Calculated properties

* Si(100)-(2×1), with one Cl on each dimer atom, C atom (in C4H10AlO; bonded to 3 H and Al) of reacted AlMe2(OiPr) (split into C4H10AlClO (with Cl from the slab, with no bond to the surface) and CH3 (on Si)), coverage 0.85 per nm²: r2SCAN ΔSCF on r2SCAN+rVV10 geometries (remark: not checked against measurements; other products may be lower) C 1s CLS (reference: C bonded to 3 H and Al in AlMe2(OiPr) gas) -0.55 eV, initial-state part of the C 1s shift (relative to C bonded to 3 H and Al in gaseous AlMe2(OiPr)) 0.55 eV, final-state (screening) part of the C 1s shift (relative to C bonded to 3 H and Al in gaseous AlMe2(OiPr)) -1.10 eV
* LuCuAs2 in P4/nmm, tetragonal, r2SCAN structure: LAK product of bulk resistivity and electron mean free path for current along a, with constant mean free path 13.7 ×10⁻¹⁶ Ω m², resistivity–mean free path product for transport along c, constant-λ approximation 261 ×10⁻¹⁶ Ω m², product of bulk resistivity and electron mean free path ρ0λ (constant λ, conductivity averaged over directions) 20.0 ×10⁻¹⁶ Ω m²
* Rh4Pb5 in Fmmm, orthorhombic, r2SCAN structure, axes a < b < c: LAK product of bulk resistivity and electron mean free path for current along a, with constant mean free path 34.2 ×10⁻¹⁶ Ω m², ρλ along the b axis at constant λ 35.5 ×10⁻¹⁶ Ω m², resistivity–mean free path product for transport along c, constant-λ approximation 18.2 ×10⁻¹⁶ Ω m², product of bulk resistivity and electron mean free path ρ0λ (constant λ, conductivity averaged over directions) 26.7 ×10⁻¹⁶ Ω m²
* *Al(CH3)3I → *Al(CH3)3 + *I over Mo(110): r2SCAN+rVV10//rev-vdW-DF2 (remark: the same calculation in rev-vdW-DF2 missed its lab check; an adsorbate has partly split; a pose with a barely broken bond is lower; further bonds break past the saddle) reaction barrier measured from the adsorbed reactant 0.06 eV
* AlH(CH3)2 adsorbed at the Al-terminated γ-TiAl(110) surface: r2SCAN+rVV10//rev-vdW-DF2 (remark: the same calculation in rev-vdW-DF2 missed its lab check; the slab's lower magnetic state isn't used) energy of adsorption (negative = exothermic) -1.81 eV, E_form (ref. Al(s), CH4(g), H2(g)) 0.14 eV
* NiSi (nickel monosilicide) in Pnma, orthorhombic, free-standing 3.06 nm thick (001) film, 44 atomic layers, both faces Si-terminated and cut 0.59 Å above the next Ni layer, 300 K, current along [010], by projection on atomic spheres: r2SCAN (remark: a slightly lower magnetic state may exist) fraction of the ballistic conductance carried by layer 1 from the top (Si) 1.9 %, fraction of the ballistic conductance carried by layer 2 from the top (Ni) 4.8 %, fraction of the ballistic conductance carried by layer 3 from the top (Ni) 3.9 %, fraction of the ballistic conductance carried by layer 4 from the top (Si) 0.9 %, fraction of the ballistic conductance carried by layer 5 from the top (Si) 0.9 %, fraction of the ballistic conductance carried by layer 6 from the top (Ni) 3.5 %
* amorphous In-Ga oxide (In:Ga = 1:2), O atom (bonded to 1 In and 2 Ga; 3.16 Å from the defect) at an O vacancy holding one H (charge +1; as H on metal; the missing O was bonded to 1 In and 3 Ga; nearest metals Ga at 2.1 Å, Ga at 2.1 Å, In at 2.2 Å, Ga at 2.4 Å and Ga at 3.2 Å): LAK on r2SCAN geometries (remark: such values missed their lab check; a learned potential made the glass) ¹⁷O quadrupole coupling constant (C_Q) 4.55 MHz
* glassy In2O3, O atom (bonded to 3 In; 3.75 Å from the defect) at an O vacancy (charge 0; the missing O was bonded to 4 In; nearest metals In at 1.8 Å, In at 2.2 Å, In at 2.9 Å, In at 3.0 Å and In at 3.1 Å): r2SCAN (remark: such values missed their lab check; a learned potential made the glass; it may ionize in a larger cell; includes a lasting rearrangement of the glass) ¹⁷O quadrupole coupling constant (C_Q) 4.80 MHz, quadrupolar asymmetry parameter ηQ 0.25
* a Si dangling bond (backed by two N and one O) near the interface of Si4O5N2 on Si(001), 1.9 Å into the amorphous Si4O5N2 from interface 1, total charge 0, reaction: Si• + HF → Si-F + H: LC-ωPBE (remark: one path at one site in one model; the bonds that change differ from those named; the released atom ends up bonded, not free; may include a change elsewhere in the stack; not checked against measurements) EIS − E(DB⁰) − E(HF, gas) -0.24 eV, ETS relative to neutral DB + HF(g) 0.81 eV, reaction energy from isolated reactants to isolated products -0.87 eV
* amorphous Si3N4 with F and NH surface densities of 4.3 and 4.3 nm⁻², respectively, reaction RuO4 → RuO3* + O* (with further changes of bonds, opening one of the surface's Si-N bonds), 1.16 nm² cell, gas at 10 Pa: transition-state theory on optB88-vdW//r2SCAN+rVV10 (remark: r2SCAN+rVV10 missed its lab check on sticking probabilities; a higher saddle may lie on the way; an unconfirmed saddle; an upper limit; its edge-sharing tetrahedra may be unusually reactive; one patch of a glass that a learned potential made; the slab has a lower form; with estimated vibrations) Arrhenius activation energy of the surface reaction starting from the adsorbed state at 250 °C 1.05 eV, base-10 logarithm of the unimolecular rate constant from the adsorbed state in s⁻¹ at 250 °C 1.0, lg(k_rev/s⁻¹), T = 250 °C -2.0, log10 of the reaction probability per impingement at T = 250 °C -9.3
* Al2O3(0001) (α phase, clean surface), surface O atom (bonded to 2 Al, and to Si of the adsorbate; 0.4 Å above the adsorbate-free surface's top heavy atom) beside intact adsorbed SiHCl3, coverage 0.73 per nm²: r2SCAN ΔSCF on r2SCAN+rVV10 geometries (remark: its lab check passed, but had no case like this; at best metastable, as a reacted form is lower; a bond of the surface opens) O 1s core-electron binding energy (CEBE) from the adsorbate-free substrate's vacuum level on a scale anchored to one measured line 537.25 eV, O 1s core-level shift with respect to the substrate line 1.91 eV, initial-state O 1s chemical shift referenced to the substrate signal 1.86 eV, final-state contribution to the O 1s core-level shift relative to the substrate peak 0.05 eV
* amorphous HfO2 surface with an OH density of 6.7 nm⁻², reaction O-H* + Hf(NMe2)4 → O-Hf(NMe2)3* + HNMe2 (Hf(NMe2)4 = tetrakis(dimethylamido)hafnium) at a full inhibitor layer of methanethiol (bound by MeSH + OH* → CH3S* + H2O; 3.3 per nm²), 1.19 nm² cell, gas at 10 Pa: transition-state theory on HSE06-D3(BJ)//r2SCAN+rVV10 (remark: not checked against measurements; from a constrained structure, not a true saddle; one patch of a glass that a learned potential made; with estimated vibrations) log10 of the site-normalized net reaction rate in s⁻¹ at 150 °C, with competing channels neglected 4.1, log10 of the site-normalized net reaction rate in s⁻¹ at 250 °C, with competing channels neglected 4.1, log10 of the site-normalized net reaction rate in s⁻¹ at 350 °C, with competing channels neglected 4.0